According to M11, RbKAu2S2 (space group Amm2) has a calculated widest band gap in the vicinity of the Fermi level of 7.472 eV and a calculated occupied-unoccupied gap of 7.472 eV.

At the WC level, the (101) TaTi surface (space group P4/mmm, #123) (10.3 Å film) (remark: doubtful: it includes the strain energy of another functional's geometry) shows a surface energy per unit area of 2.58 J m⁻².

According to HISS, a (311) film of PtAl2 (about 7 Å thick, with Ni for the outermost Al) has a DOS within ~0.2 eV of E_F of 0.271 states/eV per atom.

According to PBEsol, Pd5Se4 (space group P2_1/c, #14) has a V/N of 18.2 A^3/atom.

At the PBEsol level, a (10-10) film of SnTi2 (about 8 Å thick, with Si for the outermost Sn) shows a DOS within ~0.2 eV of E_F of 1.300 states/eV per atom, a near-E_F spin polarization of 0.58 % and a largest single-site spin moment (m_max) of 0.468 Bohr magnetons.

According to mBEEF, the (110) surface of Y2CuGa (space group Fm-3m) (7.4 Å film) (remark: doubtful: it includes the strain energy of another functional's geometry) has a surface energy per unit area of 1.09 J m⁻².

At the TASK level, the (001) surface of KHSe3 (space group P-1) (18.9 Å film) shows an ionisation energy of 4.99 eV.

At the r2SCAN level, a neutral aluminum-on-gallium antisite defect (AlGa) in AlGa4CuO8 (space group F-43m, #216) (28-atom cell) shows a mean outward relaxation of the nearest neighbours around the defect of -0.060 Å and a max. displacement of host atoms of 0.072 Å.